Computed values

We ran r²SCAN on B occupying Si sites at the (211) twin boundary of C11b MoSi2 (segregation site: most open Si, boundary area per solute atom = 0.85 nm²) (remark: not checked against measurements) and found that its energy of the segregated solute minus that of the solute on a substitutional site in bulk MoSi2 is -0.21 eV.